Computed values

Calculations on InGaAlN3 (No. 156) with PBEsol (remark: doubtful) yield a hole effective mass mh* harmonically averaged over directions of 0.380 m_e.